{"formula": "YTaIr2Sb2", "sg": "Pmn21", "xc": "r2SCAN meta-GGA", "bulk over shear modulus": 2.12, "longitudinal sound speed [km/s]": 4.50, "transverse sound speed [km/s]": 2.42, "mean sound speed [km/s]": 2.70, "Debye temperature [K]": 289, "minimum lattice thermal conductivity [W/(m K)]": 0.67}
{"formula": "Ga3AlO6", "sg": "P-1", "xc": "r2SCAN meta-GGA", "bulk over shear modulus": 2.15, "longitudinal sound speed [km/s]": 7.50, "transverse sound speed [km/s]": 4.02, "mean sound speed [km/s]": 4.49, "Debye temperature [K]": 617, "minimum lattice thermal conductivity [W/(m K)]": 1.8}